a freestanding Hf0.5Zr0.5O2 membrane with (010) faces and 5 cation layers, derived from the antipolar orthorhombic Pbca polymorph (indexed with a = 10.0 Å, b = 5.2 Å, c = 5.1 Å, alternating Hf/Zr layers, no adsorbates) was studied in one-shot HSE06 on r2SCAN+rVV10 orbitals and geometries (remark: not checked against measurements; the k-mesh can miss a band edge), where its depth of the valence band maximum below the higher of the two surface vacuum levels equals 9.08 eV, its ionization energy of the surface with the lower vacuum level equals 8.19 eV, its electron affinity (EA) at the higher-vacuum-level face equals 4.33 eV, its χ (surface with lower E_vac) equals 3.45 eV and its computed band gap (counting any surface states) equals 4.75 eV.

a free-standing (011) film of 8 cation layers cut from monoclinic (P21/c) ZrO2 (in-plane lattice relaxed, with areas as cut, bare) was studied in one-shot HSE06 on r2SCAN+rVV10 orbitals and geometries (remark: this method missed its lab check; the k-mesh can miss a band edge), where its E_vac − E_VBM(bulk) averaged over both surfaces equals 7.19 eV.

a free-standing (001) film of 4 cation layers cut from polar orthorhombic (Pca21) HfO2 (polar axis c, with 2 H2O taken up on each face per 26 Å² cell) was studied in r2SCAN+rVV10 (remark: the same calculation in HSE06 missed its lab check; it may have no barrier to the lower form; sensitive to the arrangement of H; only metastable; the k-mesh can miss a band edge), where its depth of the bulk valence band maximum below the vacuum level of the positive polar face equals 4.58 eV and its IE from the bulk valence band edge (P⁻ face) equals 5.30 eV.